Computed values

## AlLaPtSi2 (I4mm)
DFT-r2SCAN results
heat of formation: -0.88 eV/atom

## strontium triarsenide (C2/m)
r2SCAN+D3(BJ) results
heat of formation: -0.72 eV/atom

## AlIn3Mg2O8 (R-3m)
DFT-r2SCAN results
heat of formation: -2.36 eV/atom

## BaITe (Immm)
PET-MAD-S 1.6 (machine-learned potential) results
heat of formation: -1.86 eV/atom

## Hg3MgTe5Zn (R3m), +2.4% uniaxial strain along [11-20]
MACE-MPA-0 (machine-learned potential) results
remark: without LO-TO splitting
highest phonon wavenumber at q = 0 (without LO–TO splitting): 245 1/cm

## HgMg2Se6Zn3 (P3m1)
DFT-PBEsol results
remark: doubtful
c-axis κ_lat at 300 K: 0.969 W/(m K)

## Ti3NbC2N2 (P4mm)
DFT-HSE06 results
remark: doubtful: it includes the strain energy of another functional's geometry
heat of formation: -1.34 eV/atom

## In4SbBi3 (P-43m)
DFT (LDA) results
volume per atom: 35.6 A^3/atom

## ZnSn4SeTe4 (I4mm)
DFT-HSE06 results
theoretical band gap E_g: 0.00 eV

## Ag2HgS2SnTe2 (Fmm2)
rVV10 results
volume per atom: 30.3 A^3/atom

## CN2Zr4 (I-4m2)
DFT-PBEsol results
volume per atom: 13.9 A^3/atom

## AlBa2Rh2 (R-3m)
DFT-PBEsol results
remark: without LO-TO splitting
highest phonon wavenumber at q = 0 (without LO–TO splitting): 314 1/cm